{"formula": "Cu", "sg": "Fm-3m", "case": "jump of one solute Ag atom into a neighboring Cu vacancy, 2.53 Å jump with fractional vector 0, 0.5, 0.5", "xc": "DFT (r2SCAN)", "remark": "not checked against measurements", "energy barrier Eb [eV]": 0.58}
{"formula": "hexagonal Ru", "sg": "P6_3/mmc", "case": "W solute–vacancy exchange jump into a neighboring Ru site, d = 2.7 Å, Δ(x, y, z) = (1, 1, 0) in fractional coordinates", "xc": "DFT (PBEsol)", "remark": "not checked against measurements", "energy barrier Eb [eV]": 2.19}
{"formula": "cubic Au", "sg": "Fm-3m", "case": "Mo solute–vacancy exchange jump into a neighboring Au site, d = 2.92 Å, Δ(x, y, z) = (0, 0.5, 0.5) in fractional coordinates", "xc": "DFT (r2SCAN)", "remark": "not checked against measurements; sensitive to the k-points; not relaxed in its magnetic state; may depend on the cell's size", "energy barrier Eb [eV]": 0.96}
{"formula": "Ag", "sg": "Fm-3m", "case": "jump of one solute Ni atom into a neighboring Ag vacancy, 2.9 Å jump with fractional vector 0, 0.5, 0.5", "xc": "DFT (r2SCAN)", "remark": "not checked against measurements; not relaxed in its magnetic state", "energy barrier Eb [eV]": 0.67}